Computed values

Mo-Pd compound MoPd₁₂ (Im3̄) / MEAM (force field) / lowest optical phonon frequency at Γ (imaginary shown as negative) 54.64 1/cm
HgTl₄S₂ (mercury thallium sulfide) (P1̄) / PET-MAD-S 1.6+D3(BJ) (machine-learned potential) / lowest optical phonon frequency at Γ (imaginary shown as negative) 22.15 1/cm
Ti-Cu-Al compound TiCu₃Al₂ (P6₃/mmc) / PBEsol / lowest optical phonon frequency at Γ (imaginary shown as negative) 75.87 1/cm
Fe-Ni compound Fe₂Ni₅ (C2/m) / EAM (force field) / lowest optical phonon frequency at Γ (imaginary shown as negative) 158.2 1/cm
Y-Ir-Ag-In compound Y₃Ir₂AgIn₃ (P6̄2m) / PET-OMat-S (machine-learned potential) / lowest optical phonon frequency at Γ (imaginary shown as negative) 62.99 1/cm
MgB2F8 (C2/m) / SevenNet-l3i5+D3(BJ) (machine-learned potential) / lowest optical phonon frequency at Γ (imaginary shown as negative) 35.98 1/cm
PdNi5 (P-6m2) / EAM (force field) / lowest optical phonon frequency at Γ (imaginary shown as negative) 53.14 1/cm
Mg₂CdZn₂Te₅ (magnesium cadmium zinc telluride) (I4̄m2) / PET-OMAD-S (machine-learned potential) / lowest optical phonon frequency at Γ (imaginary shown as negative) 33.18 1/cm
Ti₂VSi₆ (titanium vanadium silicide) (C222) / SevenNet-0 (machine-learned potential) / lowest optical phonon frequency at Γ (imaginary shown as negative) 117.0 1/cm
HgB₂C₈N₈ (P3̄m1) / MACE-MPA-0+D3(BJ) (machine-learned potential) / lowest optical phonon frequency at Γ (imaginary shown as negative) -65.84 1/cm
Fe₂GeSi (P4/mmm) / PET-OMat-S (machine-learned potential) / lowest optical phonon frequency at Γ (imaginary shown as negative) 128.3 1/cm
AgBSe₂ (P1̄) / rVV10 / lowest optical phonon frequency at Γ (imaginary shown as negative) 43.45 1/cm
Ag3Cu2 (P4/mmm) / EAM (force field) / lowest optical phonon frequency at Γ (imaginary shown as negative) 39.44 1/cm
Mn-Ni-Zn compound MnNi₂Zn (I4/mmm) / PBEsol / lowest optical phonon frequency at Γ (imaginary shown as negative) 194.7 1/cm
Sr-Mg-Zn compound SrMgZn₂ (R3̄m) / PBEsol / lowest optical phonon frequency at Γ (imaginary shown as negative) 79.34 1/cm
La₂NiTiO₆ (lanthanum nickel titanium oxide) (R3̄) / PBEsol (remark: not the ground state) / lowest optical phonon frequency at Γ (imaginary shown as negative) -25.50 1/cm
Ta-Fe-Co compound Ta₂Fe₃Co (P6₃/mmc) / MACE-MPA-0 (machine-learned potential) / lowest optical phonon frequency at Γ (imaginary shown as negative) 59.40 1/cm
Ru2O5 (C2/m) / MACE-MPA-0 (machine-learned potential) / lowest optical phonon frequency at Γ (imaginary shown as negative) 133.8 1/cm
Co₈Si (cobalt silicide) (I4/mmm) / PBEsol / lowest optical phonon frequency at Γ (imaginary shown as negative) 166.9 1/cm
Ta₄GaAlC₂ (tantalum gallium aluminum carbide) (P6̄m2) / PET-OMAD-S (machine-learned potential) / lowest optical phonon frequency at Γ (imaginary shown as negative) 60.20 1/cm
La₂Sc₄Ge₃O₂ (I4/mmm) / PBEsol / lowest optical phonon frequency at Γ (imaginary shown as negative) 62.44 1/cm
Fe-Co-Pt-Ni compound Fe₄Co₃PtNi₂ (P4mm) / PBEsol / lowest optical phonon frequency at Γ (imaginary shown as negative) 77.15 1/cm
Mg₂ZnN₂ (magnesium zinc nitride) (C2/m) / PBEsol / lowest optical phonon frequency at Γ (imaginary shown as negative) 106.8 1/cm
Zr-Ni-In-Ga compound Zr₂Ni₄InGa (P3̄m1) / PBEsol / lowest optical phonon frequency at Γ (imaginary shown as negative) 99.39 1/cm
Y₆C₂PS₃ (C2/m) / PBEsol / lowest optical phonon frequency at Γ (imaginary shown as negative) 129.0 1/cm
AsSBr (P21/m) / rVV10 / lowest optical phonon frequency at Γ (imaginary shown as negative) 30.50 1/cm
cesium tetrafluoroarsenate(III) (C2) / PET-MAD-S 1.6 (machine-learned potential) / lowest optical phonon frequency at Γ (imaginary shown as negative) 63.44 1/cm
CaLaNi₄Ge₂ (calcium lanthanum nickel germanide) (P6̄m2) / PET-OMat-S (machine-learned potential) / lowest optical phonon frequency at Γ (imaginary shown as negative) 48.85 1/cm
ZrV₃C₄ (zirconium vanadium carbide) (R3̄m) / PET-MAD-S 1.6 (machine-learned potential) / lowest optical phonon frequency at Γ (imaginary shown as negative) 141.9 1/cm
Mn-Fe compound Mn₃Fe₄ (I4mm) / SevenNet-l3i5 (machine-learned potential) / lowest optical phonon frequency at Γ (imaginary shown as negative) 85.35 1/cm
Hf₂Zr₃N₄ (hafnium zirconium nitride) (P3̄m1) / SevenNet-l3i5 (machine-learned potential) / lowest optical phonon frequency at Γ (imaginary shown as negative) 59.86 1/cm
Nb₃MoAl₂C₂ (niobium molybdenum aluminum carbide) (P3m1) / PBEsol / lowest optical phonon frequency at Γ (imaginary shown as negative) 83.99 1/cm